Formula, Symmetry, expt., Theory, Result
PaOSI, #160, -, r²SCAN shifted to the HSE06 gap+SOC, refractive index at long wavelengths 2.84; electronic permittivity 8.09; refractive index at 589 nm 3.23; birefringence at long wavelengths 0.232; birefringence at 589 nm 0.204; onset of direct absorption at 1 per μm 1.30 eV
Li3Sc2NpS6, C2/m, -, r²SCAN shifted to the HSE06 gap, refractive index at long wavelengths 2.54; electronic permittivity 6.44; refractive index at 589 nm 2.88; birefringence at long wavelengths 0.350; birefringence at 589 nm 0.654; onset of direct absorption at 1 per μm 1.70 eV
uranium oxysulfide, #198, -, r²SCAN shifted to the HSE06 gap, refractive index at long wavelengths 2.63; electronic permittivity 6.92; refractive index at 589 nm 3.00; onset of direct absorption at 1 per μm 2.35 eV; computed onset above band gap 0.00 eV; onset of direct absorption at 10 per μm 2.44 eV
thorium cobalt antimonide ThCoSb, #216, -, r²SCAN shifted to the HSE06 gap+SOC, refractive index at long wavelengths 4.19; electronic permittivity 17.5; refractive index at 589 nm 6.15; onset of direct absorption at 1 per μm 1.59 eV; computed onset above band gap 0.54 eV; onset of direct absorption at 10 per μm 1.88 eV
LiGeTaO₅, #15, -, r²SCAN shifted to the HSE06 gap, refractive index at long wavelengths 1.87; electronic permittivity 3.48; refractive index at 589 nm 1.90; birefringence at long wavelengths 0.084; birefringence at 589 nm 0.094; Abbe number 36
C₁₀H₂₄Br₃HgN, #2, -, r²SCAN+rVV10 shifted to the HSE06 gap, refractive index at long wavelengths 1.72; electronic permittivity 2.96; refractive index at 589 nm 1.76; birefringence at long wavelengths 0.056; birefringence at 589 nm 0.067; Abbe number 25
zinc oxide, -, "refractive index = 2 (visible), electronic permittivity = 3.75 (wurtzite), size of the birefringence = 0.016 (hexagonal, at 589 nm)", r²SCAN shifted to the HSE06 gap, refractive index at long wavelengths 1.94; electronic permittivity 3.77; refractive index at 589 nm 2.05; birefringence at long wavelengths 0.010; birefringence at 589 nm 0.004; onset of direct absorption at 1 per μm 2.55 eV
NbSn₆OF₁₅, #9, -, r²SCAN shifted to the HSE06 gap, refractive index at long wavelengths 1.76; electronic permittivity 3.10; refractive index at 589 nm 1.80; birefringence at long wavelengths 0.087; birefringence at 589 nm 0.102; Abbe number 24
cadmium indium plutonium chloride CdInPuCl₆, #163, -, r²SCAN+rVV10 shifted to the HSE06 gap, refractive index at long wavelengths 1.79; electronic permittivity 3.21; refractive index at 589 nm 1.83; birefringence at long wavelengths 0.023; birefringence at 589 nm 0.024; Abbe number 30
C18H10FeN4, P-1, -, r²SCAN+rVV10 shifted to the HSE06 gap, refractive index at long wavelengths 1.92; electronic permittivity 3.69; refractive index at 589 nm 2.34; birefringence at long wavelengths 0.175; birefringence at 589 nm 0.932; onset of direct absorption at 1 per μm 2.02 eV
silver hafnium fluoride Ag₇Hf₆F₃₁, #148, -, r²SCAN shifted to the HSE06 gap, refractive index at long wavelengths 1.65; electronic permittivity 2.73; refractive index at 589 nm 1.67; birefringence at long wavelengths 0.007; birefringence at 589 nm 0.008; Abbe number 72
potassium sodium thallium chloride K₃NaTl₂Cl₆, #12, -, r²SCAN+rVV10 shifted to the HSE06 gap, refractive index at long wavelengths 1.74; electronic permittivity 3.04; refractive index at 589 nm 1.78; birefringence at long wavelengths 0.010; birefringence at 589 nm 0.010; Abbe number 29